Calculated properties

Q: What does PBE give for BaO7S2 [No. 2]?
A: The magnetic moment per atom is 0.00 μB/atom.

Task: estimate the r2SCAN result for the cesium nickel arsenide Cs2NiAs4 [No. 66].
Answer: ρ_calc 4.57 g/cc, energy above the convex hull of competing phases 193 meV/atom and energy of cohesion 2.81 eV/atom

Q: What does r2SCAN+rVV10 give for the strontium palladium fluoride SrPdF6 [No. 148]?
A: The magnetic moment per atom is 0.00 μB/atom.

Task: estimate the HSE06 result for CuPS [Pnma].
Answer: calculated electronic band gap 0.54 eV

Task: estimate the r2SCAN result for the thallium silver iron fluoride Tl2AgFeF6 [No. 225].
Answer: ΔHf -2.10 eV/atom

Q: What does r2SCAN give for Rb2Mn2CrS4 [Ibam]?
A: The ρ_calc is 3.49 g/cc, the energy above the convex hull of competing phases is 31 meV/atom and the energy of cohesion is 3.79 eV/atom.

Task: estimate the r2SCAN result for LiLuSn [F-43m].
Answer: calculated electronic band gap 0.96 eV

Q: What does PBE give for the calcium arsenide Ca2As [No. 62]?
A: The site magnetic moment (max.) is 0.18 μB, the volume magnetization μ0M is 0.14 T, the absolute value of the spin polarization at EF is 58 % and the magnetic energy difference ΔE = E_other − EFM (lowest-energy other order) is 37 meV per magnetic atom.